Computed values

ordered NbCo<sub>2</sub>Al<sub>0.5</sub>Ga<sub>0.5</sub> [I-4m2] by OFR2 (remark: doubtful: it includes the strain energy of another functional's geometry) => relative energy vs. the P4/mmm ordering with 100% heteroatomic pairs 164.0 meV/atom
TiRh4Zn2Ge [I4mm] by DFT-HSE06 (remark: doubtful: it includes the strain energy of another functional's geometry) => relative energy vs. the P4/mmm ordering with 100% heteroatomic pairs -13.79 meV/atom
ordered TiCo<sub>2</sub>Ga<sub>0.5</sub>Al<sub>0.5</sub> [P4/mmm], P4/mmm ordering, 33% unlike pairs by PET-OMat-S (machine-learned potential) => relative energy vs. the P4/mmm ordering with 100% heteroatomic pairs 88.20 meV/atom
MgTiRh<sub>4</sub>Zn<sub>2</sub> [P4/mmm], P4/mmm ordering, 33% unlike pairs by PET-OMat-S (machine-learned potential) => relative energy vs. the P4/mmm ordering with 100% heteroatomic pairs 13.16 meV/atom
V2Mn4GeSi [P4/mmm], P4/mmm order with 33% unlike pairs by MACE-MPA-0 (machine-learned potential) => relative energy vs. the P4/mmm ordering with 100% heteroatomic pairs 91.91 meV/atom
Rh<sub>4</sub>CuZnGa<sub>2</sub> [I4mm] by vdW-DF-cx (remark: doubtful: it includes the strain energy of another functional's geometry) => relative energy vs. the P4/mmm ordering with 100% heteroatomic pairs 16.28 meV/atom
Sr<sub>4</sub>CuAuAs<sub>2</sub> [P4/mmm], P4/mmm ordering, 33% unlike pairs by DFT-r2SCAN => relative energy vs. the P4/mmm ordering with 100% heteroatomic pairs 123.4 meV/atom